Computed values

When InGaAl3P5 (space group Imm2) (on the lattice of InGaAl3As5) is calculated with GGA-PBEsol, the average nearest-neighbor distance is 2.478 angstrom and the avg. NN distance at the P site (4 neighbors) is 2.494 angstrom.
We ran MEAM (force field) on rock-salt TiN (space group Fm-3m) (+0.75% uniaxial strain along [111]) and found that its ΔE vs. the undeformed cell is 0.767 meV per atom and its uniaxial stress (+ tensile, − compressive) is 3.432 GPa.
We ran GGA-PBE on WN (space group P63/mmc) (+1.5% uniaxial strain along [1-100]) and found that its average transverse strain is -0.364 %.
We ran PBE+U on FeMn2F10 (space group Pc) and found that its average volume per atom is 13.9 Å³ per atom.
When Ga3N2P (space group P63mc) is calculated with RPBE, the N(E) within ~0.4 eV of EF is 0.060 states/eV per atom.
We ran GGA-PBEsol on B2NAs (space group R3m) and found that its N(E) within ~0.2 eV of EF is 0.037 states/eV per atom.
When a 2D sheet of HfSnS2Se2 is calculated with vdW-DF-cx, the E_vac − EF is 5.96 eV.
We ran GGA-PBE on Sc2O2Se (space group I4/mmm) (remark: without LO-TO splitting) and found that its maximum zone-center phonon frequency (no LO-TO splitting) is 583 1/cm.
We ran PW91 on Ga2ScB3As6 (space group P3m1) and found that its average volume per atom is 19.3 Å³ per atom.
We ran HSE06@PBE on a 2D sheet of Sn2GeSe6 (+3% biaxial strain in its plane) and found that its conduction band minimum below the vacuum level is 5.35 eV.
We ran revPBE+D3(BJ) on BaSr3Si4N8 (space group Cm) (+1.5% biaxial strain in the (001) plane) and found that its electron effective mass is 0.43 m₀.
We ran PET-OMAD-S (machine-learned potential) on NbMoN2 (space group P-3m1) (-1.5% uniaxial strain along [0001]) and found that its average volume per atom is 10.1 Å³ per atom.
We ran SevenNet-l3i5+D3(BJ) (machine-learned potential) on Ga3AlPAs3 (space group Cm) (+2.4% biaxial strain in the (010) plane) and found that its ΔE vs. the undeformed cell is 10.16 meV per atom and its mean in-plane normal stress in the tension-positive convention is 3.047 GPa.
In experiments on Ba2MnMoO6 (Fm-3m), a = 8.182 Å (rock-salt-ordered double perovskite). When double perovskite Ba2MnMoO6 (space group Fm-3m) is calculated with r²SCAN, the crystal density is 6.314 g/cm³, the average nearest-neighbor distance is 2.147 angstrom, the a-axis lattice constant is 8.187 angstrom and the avg. NN distance at the Mn site (6 neighbors) is 2.163 angstrom.
When BiPd (space group P63/mmc) (+0.8% uniaxial strain along [1-100]) is calculated with CHGNet 0.3.0 (machine-learned potential), the ΔE vs. the undeformed cell is 0.021 meV per atom and the uniaxial stress (+ tensile, − compressive) is 0.049 GPa.
When YNbSe2Te2 (space group P-6m2) is calculated with vdW-DF (remark: doubtful: it includes the strain energy of another functional's geometry), the E_f is -0.80 eV atom⁻¹.
When YNi2B2C (space group I4/mmm) (-3% uniaxial strain along [001], other dimensions held) is calculated with MACE-MPA-0 (machine-learned potential), the ΔE vs. the undeformed cell is 9.511 meV per atom and the uniaxial stress (+ tensile, − compressive) is -9.678 GPa.
When CGeSi4 (space group Imm2) (-3% uniaxial strain along [100]) is calculated with WC, the N(E) within ~0.2 eV of EF is 0.140 states/eV per atom.
We ran GGA-PBE on W5MoN6 (space group P-6m2) (+1% biaxial strain in the (0001) plane) and found that its average volume per atom is 10.5 Å³ per atom.
We ran HSE06 on CsRbSnBrI5 (space group Imm2) and found that its calculated band gap is 0.81 eV.
Measurements on unstrained GaAs (zincblende, F-43m) find a band gap of 1.5 eV. We ran optB88-vdW on zinc-blende GaAs (space group F-43m) (+3% biaxial strain in the (001) plane) and found that its calculated band gap is 0.00 eV.
When In3GaP4 (space group P-43m) (-1% uniaxial strain along [111]) is calculated with GGA-PBEsol, the a-axis lattice constant is 5.757 angstrom, the crystal density is 4.684 g/cm³, the average nearest-neighbor distance is 2.435 angstrom, the minimum first-shell coordination distance d_min of Ga is 2.374 angstrom, the largest Ga–ligand distance in the first coordination shell is 2.385 angstrom and the average transverse strain is 0.230 %.
When NiCu (space group Pm-3m) (at 12 GPa) is calculated with PW91 (remark: doubtful), the N(E) within ~0.2 eV of EF is 1.222 states/eV per atom.
We ran GGA-PBE on Ni6GaSn (space group P-6m2) (+1.2% biaxial strain in the (0001) plane) and found that its lattice strain Δd/d0 of the (0001) planes is -0.905 %.
When Ru3Pt (space group Imm2) is calculated with r²SCAN, the a-axis lattice constant is 2.729 angstrom, the b-axis lattice constant is 8.669 angstrom, the c-axis length is 4.726 angstrom, the crystal density is 14.80 g/cm³, the average nearest-neighbor distance is 2.655 angstrom and the minimum first-shell coordination distance d_min of Ru is 2.652 angstrom.
When Hg3ZnTe4 (space group P-4m2) (+2.4% biaxial strain in the (001) plane) is calculated with AM05, the average volume per atom is 34.7 Å³ per atom.
When MgZn7O8 (space group Pm) (-1.6% uniaxial strain along [010]) is calculated with GGA-PBE, the calculated band gap is 0.95 eV.
We ran vdW-DF on Zn4Ga2O7 (space group P63/mmc) (remark: doubtful: it includes the strain energy of another functional's geometry) and found that its E_f is -1.72 eV atom⁻¹.
When Pb2ZrTiO6 (space group P4/mmm) (at 2.5 GPa) is calculated with r2SCAN+rVV10, the calculated smallest direct gap is 2.712 eV.
When TlGaPAs (space group Pmm2) (on the lattice of TlInPAs) is calculated with PET-OMat-S (machine-learned potential), the bulk modulus is 29 GPa.
When TiRu3O8 (space group C2/m) (-1% uniaxial strain along [001]) is calculated with LDA, the average volume per atom is 10.1 Å³ per atom.
We ran RPBE on SiSn (space group Cm) and found that its calculated band gap is 0.00 eV.